When LaYPd4Ga2 intermetallic (Pmc21) is calculated with DFT (r2SCAN), the calculated band gap is 0.00 eV. We ran r2SCAN+rVV10 on RbK3Pa2Se6 (C2/m) and found that its calculated band gap is 0.75 eV.